Calculated properties

Within r2SCAN-D4//ωB97X-D3(BJ), dissociative electron ionisation of an isolated GaClI molecule into GaCl⁺, atomic iodine and 2 outgoing electrons (remark: not checked against measurements) is found to have a reaction threshold energy from thermochemistry at 0 K of 10.96 eV.

Within r2SCAN-D4//ωB97X-D3(BJ), the gas-phase dissociative ionization e⁻ + Sn(allyl) → Sn + allyl⁺ + 2 e⁻ (remark: not checked against measurements; an atom's spin-orbit lowering may be too small) is found to have a reaction threshold energy from thermochemistry at 0 K of 10.31 eV.

the gas-phase dissociative ionization e⁻ + OCH2CF3 → CF3CHO + H⁺ + 2 e⁻ (parent molecule: 2,2,2-trifluoroethoxyl radical) was studied in B2GP-PLYP-D3(BJ)//ωB97X-D3(BJ) (remark: not checked against measurements), where its reaction threshold energy from thermochemistry at 0 K equals 14.53 eV.

the gas-phase dissociative ionization e⁻ + Mo(tBu)Cl5 → MoCl5 + tBu⁺ + 2 e⁻ was studied in r2SCAN-D4//ωB97X-D3(BJ) (remark: not checked against measurements; the neutral has a lower form), where its reaction threshold energy from thermochemistry at 0 K equals 6.92 eV.

Within r2SCAN-D4//ωB97X-D3(BJ), the gas-phase ion-pair formation e⁻ + BF3(PMe3) → BF2(PMe3)⁺ + F⁻ + e⁻ (remark: not checked against measurements) is found to have a reaction threshold energy from thermochemistry at 0 K of 8.46 eV.

Within CCSD(T)//ωB97X-D3(BJ), the gas-phase dissociative ionization e⁻ + InMe(NH2)2 → In(NH2)2⁺ + CH3 + 2 e⁻ (remark: not checked against measurements) is found to have a reaction threshold energy from thermochemistry at 0 K of 9.44 eV.

Within ωB97M-V//ωB97X-D3(BJ), the gas-phase ion-pair formation e⁻ + RhCp(thf) → RhCp⁻ + THF⁺ + e⁻ (thf: tetrahydrofuran) (remark: not checked against measurements) is found to have a reaction threshold energy from thermochemistry at 0 K of 9.47 eV.

Within ωB97M-V//ωB97X-D3(BJ), the gas-phase dissociative electron attachment e⁻ + Hf(NEt2)4 → Hf(NEt2)3⁻ + NEt2 (remark: not checked against measurements) is found to have a reaction threshold energy from thermochemistry at 0 K of 4.12 eV.

Within ωB97M-V//ωB97X-D3(BJ), the gas-phase dissociative electron attachment e⁻ + SiMe2(OiPr) → SiMe(OiPr)⁻ + CH3 (remark: not checked against measurements) is found to have a reaction threshold energy from thermochemistry at 0 K of 2.07 eV.

Within B2GP-PLYP-D3(BJ)//ωB97X-D3(BJ), electron-impact ion-pair formation from gas-phase As(CF3) giving As⁺ + CF3⁻ (remark: not checked against measurements; an atom's spin-orbit lowering may be too small) is found to have a reaction threshold energy from thermochemistry at 0 K of 10.28 eV.

dissociative electron ionisation of an isolated Ta(OH)3 molecule into Ta(OH)2⁺, neutral OH and 2 outgoing electrons was studied in B2GP-PLYP-D3(BJ)//ωB97X-D3(BJ) (remark: not checked against measurements; a ground state's spin is unsure), where its reaction threshold energy from thermochemistry at 0 K equals 12.27 eV.

Within CCSD(T)//ωB97X-D3(BJ), dissociative electron ionisation of an isolated AlH3(OH2) molecule into AlH3⁺, neutral H2O and 2 outgoing electrons (remark: not checked against measurements) is found to have a reaction threshold energy from thermochemistry at 0 K of 11.21 eV.